Simulation summary

With r2SCAN ΔSCF, we obtain for Te on Si's site next to interstitial F in diamond cubic Si [Fd-3m] (charge +1, atom: Si with 3 Si at 2.34 to 2.35 Å and 1 Te at 2.60 Å, 2.6 Å from the defect) (remark: such values missed their lab check; one k-point can split like atoms by about 0.3 eV; the frozen core may make Si's shifts 10 to 20% too large) an E_B(Si 2p) − E_B(Si 2p, perfect crystal) of 0.95 eV, an initial-state Si 2p binding-energy shift with respect to the pristine crystal of 1.00 eV and a screening contribution to the Si 2p binding-energy shift with respect to the pristine crystal of -0.05 eV.
Calculations on a Si atom (bonded to 1 H at 1.47 Å and 3 O at 1.61 to 1.62 Å; 6.1 Å into the amorphous SiO2 from the interface) in a stack of nitrided Si(110)/SiO₂ stack with r2SCAN ΔSCF on HSE06 geometries (remark: atoms' shifts narrowly missed their lab check; one small model of the interface; the frozen core made Si's shifts 12% too large in test molecules; includes this model's interface dipole) yield a Si 2p CLS vs. mean BE inside the Si of 3.31 eV.
Calculations on a Si atom (bonded to 3 O at 1.62 to 1.65 Å; 1.4 Å from the defect's centre; 3.1 Å into the amorphous SiO2 from the interface at the C face (000-1) of 4H-SiC) at an O vacancy (charge 0; 3.8 Å into the amorphous SiO2 from the interface at the C face (000-1) of 4H-SiC) in a stack of SiO₂ on 4H-SiC(0001) and (000-1) with r2SCAN ΔSCF on HSE06 geometries (remark: atoms' shifts narrowly missed their lab check; one small model of the interface; the frozen core made Si's shifts 12% too large in test molecules) yield a Si 2p core-level shift relative to the same atom in the defect-free structure of -0.71 eV.
With HSE06 ΔSCF, we obtain for a Si atom (bonded to 4 O at 1.59 to 1.66 Å; 2.4 Å into the amorphous SiO2 from the Si/SiO2 interface at the channel's upper face) in a stack of Si(001)/SiO₂/HfO₂ structure with lanthanum incorporated in the gate dielectric (remark: atoms' shifts narrowly missed their lab check; one small model of the interface; the frozen core made Si's shifts 12% too large in test molecules; includes this model's interface dipole) a Si 2p CLS vs. mean BE inside the Si of 4.11 eV.